Simulation summary

We ran PET-OMat-S (machine-learned potential) on ordered CoGe0.25Si0.75 [P21, no. 4] and found that its VRH shear modulus G is 80.51 GPa, its VRH Young's modulus is 209.5 GPa, its ν_VRH is 0.301, its longitudinal wave speed cL in a polycrystal is 6.493 km/s, its transverse sound velocity vt of the polycrystalline aggregate is 3.465 km/s and its Debye temperature from elastic constants is 501.2 K.
When wurtzite GaP [P63mc, no. 186] (+0.75% biaxial strain parallel to (0001)) is calculated with GFN1-xTB (tight binding), the strain-induced change in total energy is 1.207 meV per atom and the mean biaxial stress (tension positive) is 1.134 GPa.